DFT results

Calculations on Cs1 Mo2 O11 P2 (#14) with r2SCAN+U yield a 5p-projected electron count per Cs site in the occupied bands of 6.0, a cesium 5p band centre (filled states only, valence band top at zero) of -6.85 eV, a 4d-projected electron count per Mo site in the occupied bands of 3.4, a molybdenum 4d band centre (filled states only, valence band top at zero) of -4.97 eV, a 3p-projected electron count per P site in the occupied bands of 1.0 and a phosphorus 3p band centre (filled states only, valence band top at zero) of -6.26 eV.